DFT results

Fe$_4$Ir$_4$Mn$_4$Al$_3$Ga (P$\bar{4}$3m) was studied in LDA (remark: doubtful), where its magnetocrystalline anisotropy (positive for an easy axis) equals 0.000 meV/atom, its magnetocrystalline anisotropy per volume (positive for an easy axis) equals 0.000 MJ/m³, its orbital moment of the most magnetic element equals -0.042 μB and its energy of mixing from FeIrMnGa and FeIrMnAl in the F-43m structure equals -1.099 meV/atom.
a (0001)-oriented Co surface (P6/mmm) (t$_{film}$ = 11.2 Å) was studied in GGA-PBEsol (remark: doubtful), where its magnetocrystalline anisotropy (positive for an easy axis) equals -0.104 meV/atom and its magnetocrystalline anisotropy per area of the film (positive for an easy axis) equals -1.768 mJ/m².
Co$_2$NiPd (Pmm2) was studied in LDA (remark: doubtful), where its magnetocrystalline anisotropy (positive for an easy axis) equals 0.098 meV/atom and its magnetocrystalline anisotropy per volume (positive for an easy axis) equals 1.352 MJ/m³.
Within LDA, a 2D sheet of Fe$_2$Te (P$\bar{3}$m1) (1 monolayer) (remark: doubtful) is found to have a magnetocrystalline anisotropy (positive for an easy axis) of 0.172 meV/atom, a magnetocrystalline anisotropy per area of the film (positive for an easy axis) of 1.280 mJ/m² and an orbital moment of the most magnetic element of 0.029 μB.
Within GGA-PBEsol, a (001)-oriented NiAu surface (P4/nmm) (t$_{film}$ = 20.8 Å) (remark: doubtful) is found to have a magnetocrystalline anisotropy (positive for an easy axis) of 0.168 meV/atom and a magnetocrystalline anisotropy per area of the film (positive for an easy axis) of 4.073 mJ/m².
Within LDA, NbCo$_3$NiAg (R3m) is found to have a magnetocrystalline anisotropy (positive for an easy axis) of -0.024 meV/atom, a magnetocrystalline anisotropy per volume (positive for an easy axis) of -0.324 MJ/m³, an orbital moment of the most magnetic element of 0.039 μB, an energy of mixing from NbCo4Ag and NbNi4Ag in the F-43m structure of 5.801 meV/atom, a Poisson's ratio (Hill average) of 0.303 and a longitudinal speed of sound in a polycrystal of 6.115 km/s.
Within LDA, MnCr$_3$Pt$_{12}$ (Im$\bar{3}$m) is found to have a magnetocrystalline anisotropy (positive for an easy axis) of 0.000 meV/atom, a magnetocrystalline anisotropy per volume (positive for an easy axis) of 0.000 MJ/m³, an orbital moment of the most magnetic element of 0.071 μB, an energy of mixing from MnPt3 and CrPt3 in the Pm-3m structure of 3.624 meV/atom, a Poisson's ratio (Hill average) of 0.323 and a longitudinal speed of sound in a polycrystal of 4.803 km/s.
Within LDA, VCrPt$_6$ (P4/mmm) (remark: doubtful) is found to have a magnetocrystalline anisotropy (positive for an easy axis) of 0.215 meV/atom and a magnetocrystalline anisotropy per volume (positive for an easy axis) of 2.435 MJ/m³.
Within rVV10, the (001) surface of Pt2Ni (I4/mmm) (16.5 Å film) (remark: doubtful) is found to have a magnetocrystalline anisotropy (positive for an easy axis) of -0.180 meV/atom and a magnetocrystalline anisotropy per area of the film (positive for an easy axis) of -3.342 mJ/m².
Nb$_4$CrFeB$_4$ (P4/m) was studied in GGA-PBEsol (remark: doubtful), where its magnetocrystalline anisotropy (positive for an easy axis) equals 0.006 meV/atom and its magnetocrystalline anisotropy per volume (positive for an easy axis) equals 0.082 MJ/m³.